Y2Po3 [R-3m] by r2SCAN → formation energy from the elements -1.31 eV/atom
MoVCuO6 (20-1) surface [C2/m, No. 12] by r²SCAN+U+rVV10 → E_surf 0.45 J/m^2
W4BaN6 [Pmm2, No. 25] by r²SCAN+rVV10 → K0 227 GPa
IrNi4N (010) surface [Cmmm, No. 65] by r2SCAN (remark: on (010), O next to Ni, H to N) → r²SCAN barrier height Eb for dissociative chemisorption of gaseous H2O 0.59 eV, r2SCAN activation energy for dissociation of adsorbed H2O 0.87 eV, energy of the H2O dissociation transition state with the r2SCAN functional 0.59 eV, final-state energy for H2O dissociation onto adjacent sites (r2SCAN) 0.40 eV